cubic MgTi$_2$O$_4$ [Fd$\bar{3}$m] by PET-OMat-S (machine-learned potential) => average volume per atom 11.2 A^3/atom
BaRuF6 [R-3m] by SOGGA (remark: doubtful: it includes the strain energy of another functional's geometry) => formation enthalpy -2.57 eV/atom